Computed values

monoclinic ordered Cd0.25Hg0.75Se0.25Te0.75 [Cm, #8] / r2SCAN / energy relative to the composition-weighted average of Cd4SeTe3 and Hg4SeTe3 in their Cm forms -4.811 meV/atom